Formula, Symmetry, Case, Theory, Remark, Result
V2MoAu, #129, -, PET-OMat-S (machine-learned potential), -, formation energy per atom -0.1 eV atom⁻¹
Y6ZnTe2, #189, "S incorporated on the Te sublattice, 1 in 6", r²SCAN+SOC, doubtful: it includes the strain energy of another functional's geometry, substitution energy E_sub 0.0 eV
LaYGa2Al2, #164, -, HSE06, -, electronic density of states near the Fermi level (within about 0.4 eV) 0.421 states/eV per atom
Ga2Se5, #12, "nanosheet, 2 layers", HSE06+D3, -, calculated minimum direct band gap 2.460 eV
TiV2WSi2, #6, -, r2SCAN, -, electronic density of states near the Fermi level (within about 0.4 eV) 0.658 states/eV per atom; polycrystalline shear modulus in the Voigt-Reuss-Hill approximation 57.02 GPa; E_Hill 155.7 GPa; Poisson's ratio (Voigt–Reuss–Hill average) 0.366; longitudinal acoustic velocity (polycrystalline average) 5.888 km s⁻¹; transverse elastic wave velocity in the polycrystal 2.710 km s⁻¹
ordered WS0.25Te1.75, #8, "Bi incorporated on the Te sublattice (site 2 of 7), 1 in 14", rVV10, -, calculated largest eigenvalue gap in the neighborhood of the Fermi level 0.459 eV; calculated ε(lowest unoccupied) − ε(highest occupied) 0.000 eV
Ga6Al2P3As5, Pm, -, PBEsol+D3, -, calculated largest eigenvalue gap in the neighborhood of the Fermi level 1.142 eV; calculated ε(lowest unoccupied) − ε(highest occupied) 1.142 eV
YPtZnAl2, #107, "(1 0 0) surface plane, 8.2 Å film", r2SCAN, -, average nearest-neighbor distance 2.576 Å; film thickness t from the outermost nuclear positions 6.385 Å; minimum nearest-neighbour distance 2.430 Å